- CrTaTe4 [Cmmm, No. 65]: SevenNet-l3i5 (machine-learned potential) formation energy per atom -0.14 eV atom⁻¹
- Al8P7N [R3m, No. 160]: DFT-LDA orientationally averaged effective hole mass (harmonic average) 0.410 mₑ
- ordered Ba0.5Sr0.5Cd2Si2 [Cm, No. 8]: PET-OMat-S (machine-learned potential) bulk modulus 50 GPa
- Nb4VN5 [C2/m, No. 12]: DFT (PBE) (remark: not the ground state) magnetic moment per atom 0.03 μB/atom
- Na4BN2Cl [P4/mmm, No. 123], on the lattice of Cu4BN2Cl: DFT (PBEsol) mean NN distance 1.836 angstrom, ⟨d⟩ from the Na site to its 2 NNs 2.011 angstrom
- ordered Si0.5Ge0.5 [Ama2, No. 40]: DFT (PBE) lowest zone-center optical phonon frequency (negative if imaginary) 68.41 cm^-1
- Si2N2O [Cmc21], +1.5% shear strain between [001] and [100]: PET-OMat-S (machine-learned potential) strain energy 0.513 meV atom⁻¹, shear stress component 0.894 GPa
- HfSSe [P3m1, No. 156], +1.5% biaxial strain in the (0001) plane: DFT-LDA calculated E_g 0.52 eV
- Mg3CdZn2O6 [Cm, No. 8], +2% biaxial strain in the (001) plane, other dimensions held: DFT (PBE) strain energy 7.327 meV atom⁻¹, mean in-plane stress σ_∥ (positive = tensile) 4.613 GPa
- Na3BiO4 [I-42m, No. 121]: DFT (PBE) lowest zone-center optical phonon frequency (negative if imaginary) 135.3 cm^-1
- Ni3Cu4 [I4/mmm, No. 139], at 4 GPa: DFT (PBEsol) density of states within about 0.2 eV of the Fermi energy 0.879 states/eV per atom, spin polarisation of the electronic states near the Fermi level -39.45 %, largest single-site spin moment (m_max) 0.384 μ_B
- SnSi2 [Imm2]: r2SCAN meta-GGA ρ 3.942 g/cm3, mean NN distance 2.437 angstrom, lattice parameter a 4.104 angstrom, b 12.32 angstrom, cell length c 5.827 angstrom, ⟨d⟩ from the Sn site to its 4 NNs 2.589 angstrom